{"formula": "activated complex through which MoO₂F₂ and BCl₃ exchange ligands in the gas phase to form MoO₂ClF and BCl₂F", "case": "reaction path with spin multiplicity 1", "xc": "ωB97X-D3(BJ)", "magnitude of the imaginary frequency [cm-1]": 187, "total Hirshfeld charge on the first reactant's atoms [e]": 0.03}
{"formula": "activated complex through which SnCl₂ and SiF₄ exchange ligands in the gas phase to form SnClF and SiClF₃", "case": "elementary reaction 1 of 2 in the spin-singlet route", "xc": "ωB97X-D3(BJ)", "magnitude of the imaginary frequency [cm-1]": 76, "total Hirshfeld charge on the first reactant's atoms [e]": 0.21}
{"formula": "transition state of the gas-phase reaction Ru(cyclo[CHCHCHCHN])(EtCp) + Si(NH2)4 → Ru(cyclo[CHCHCHCHN])(NH2) + Si(NH2)3(cyclo[C(CH2CH3)CHCHCHCH])", "case": "singlet path, step 2 of 2; second reactant: a molecular model of an amino group; surface modeled: silicon nitride", "xc": "ωB97X-D3(BJ)", "magnitude of the imaginary frequency [cm-1]": 109, "Ru-N distance (additional bond between the two reactants) [Å]": 2.14, "Ru-N Mayer bond order (additional bond between the two reactants)": 0.46, "total Hirshfeld charge on the first reactant's atoms [e]": 0.02}
{"formula": "Zr-O cleavage TS with OH⁻ in water, Zr(OH)₃-OZr(OH)₃ cluster model of ZrO₂", "case": "3 further explicit waters, etchant at 1 mol/L, hydrolysis; at this point: Zr-O breaks", "xc": "B3LYP-D4/C-PCM", "magnitude of the imaginary frequency [cm-1]": 72}
{"formula": "the third transition state in the aqueous cleavage of the P-O bond of PH(O)(OCH2CH3)-OCH2CH3 by acid hydrolysis with H3O⁺", "case": "3 further explicit waters, etchant at 1 mol/L, associative path; at this point: P-O breaks and H transfer", "xc": "B3LYP-D4/C-PCM", "magnitude of the imaginary frequency [cm-1]": 461}
{"formula": "transition state of the gas-phase abstraction ScCp2Cl + SiCl3 → ScCp2 + SiCl4", "case": "doublet pathway", "xc": "ωB97X-D3(BJ)", "magnitude of the imaginary frequency [cm-1]": 49, "Sc-Cl distance (additional bond between the two reactants) [Å]": 2.65, "Sc-Cl Mayer bond order (additional bond between the two reactants)": 0.49, "Sc-Si distance (additional bond between the two reactants) [Å]": 2.71, "Sc-Si Mayer bond order (additional bond between the two reactants)": 0.41, "total Hirshfeld charge on the first reactant's atoms [e]": 0.07}
{"formula": "the transition state of the gas-phase protolysis MoHCp(CO)3 + HCOOH → MoH(HCOO)(CO)3 + CpH", "case": "singlet path", "xc": "ωB97X-D3(BJ)", "magnitude of the imaginary frequency [cm-1]": 1360, "total Hirshfeld charge on the first reactant's atoms [e]": 0.13}
{"formula": "gas-phase TS for protolytic formation of Re(NH₂NH)Cl₄ from ReCl₅ and N₂H₄ with release of HCl", "case": "triplet pathway", "xc": "ωB97X-D3(BJ)", "magnitude of the imaginary frequency [cm-1]": 1140, "total Hirshfeld charge on the first reactant's atoms [e]": -0.45, "net spin population on the first reactant's atoms": 2.02}
{"formula": "gas-phase TS for protolytic formation of Ta(CH₃S)(CH₃)₂Cl₂ from Ta(CH₃)₃Cl₂ and CH₃SH with release of CH₄", "case": "reaction path with spin multiplicity 1", "xc": "ωB97X-D3(BJ)", "magnitude of the imaginary frequency [cm-1]": 996, "Ta-H distance (additional bond between the two reactants) [Å]": 2.10, "Ta-H Mayer bond order (additional bond between the two reactants)": 0.12, "total Hirshfeld charge on the first reactant's atoms [e]": -0.10}
{"formula": "the transition state of the gas-phase protolysis TaH2F3 + H2 → TaH3F2 + HF", "case": "singlet path", "xc": "ωB97X-D3(BJ)", "magnitude of the imaginary frequency [cm-1]": 427, "Ta-H distance (additional bond between the two reactants) [Å]": 2.10, "Ta-H Mayer bond order (additional bond between the two reactants)": 0.17, "total Hirshfeld charge on the first reactant's atoms [e]": -0.05}
{"formula": "activated complex through which Pt(CH₃)₂(CO)₂ and AlH₃ exchange ligands in the gas phase to form PtH(CH₃)(CO)₂ and AlH₂(CH₃)", "case": "reaction path with spin multiplicity 1", "xc": "ωB97X-D3(BJ)", "magnitude of the imaginary frequency [cm-1]": 70, "Pt-Al distance (additional bond between the two reactants) [Å]": 2.67, "Pt-Al Mayer bond order (additional bond between the two reactants)": 0.26, "total Hirshfeld charge on the first reactant's atoms [e]": 0.24}
{"formula": "transition state of the gas-phase oxygen transfer Rh(acac)(cod) + N2O → RhO(acac)(cod) + N2", "case": "singlet path; acac: acetylacetonate, cod: 1,5-cyclooctadiene", "xc": "ωB97X-D3(BJ)", "remark": "spin-contaminated", "magnitude of the imaginary frequency [cm-1]": 652, "total Hirshfeld charge on the first reactant's atoms [e]": 0.39, "magnitude of the net spin population on the first reactant's atoms": 0.64}